Calculated properties

Q: What does B2GP-PLYP-D3(BJ)//ωB97X-D3(BJ) give for gaseous GeCl4(NH3) (name: amminetetrachlorogermanium) (remark: not checked against measurements; DFT may falsely share the charge between the ion's pieces)?
A: The adiabatic IE to a weakly bound cationic complex of fragments is 9.52 eV.

Task: estimate the B2GP-PLYP-D3(BJ)//ωB97X-D3(BJ) result for gaseous SiHClBr (name: bromochlorosilyl radical).
Answer: first adiabatic ionization energy 7.67 eV

Task: estimate the ωB97M-V//ωB97X-D3(BJ) result for gaseous Fe(SiH3)(CO)2 (name: dicarbonyl(silyl)iron) (remark: not checked against measurements; a ground state's spin is unsure; spin-contaminated).
Answer: first adiabatic ionization energy 7.06 eV

Q: What does r2SCAN-D4//ωB97X-D3(BJ) give for gaseous AlCl(NMe2)2 (name: chlorobis(dimethylamido)aluminium) (remark: not checked against measurements)?
A: The first adiabatic ionization energy is 7.57 eV, the adiabatic EA is 0.40 eV and the vertical detachment energy of the anion is 1.55 eV.

Q: What does r2SCAN-D4//ωB97X-D3(BJ) give for gaseous Ta(OEt) (name: ethoxotantalum) (remark: not checked against measurements; a ground state's spin is unsure)?
A: The first adiabatic ionization energy is 6.12 eV.

Task: estimate the ωB97M-V//ωB97X-D3(BJ) result for gaseous WF3 (name: tungsten trifluoride) (remark: not checked against measurements; includes a large, rough spin-orbit shift; a ground state's spin is unsure; spin-contaminated).
Answer: first adiabatic ionization energy 8.37 eV

Task: estimate the PBE0-D3(BJ)//ωB97X-D3(BJ) result for gaseous C2H3 (name: vinyl radical).
Answer: first adiabatic ionization energy 8.70 eV

Q: What does CCSD(T)//ωB97X-D3(BJ) give for gaseous BHI (name: hydridoiodoboron)?
A: The first adiabatic ionization energy is 7.25 eV.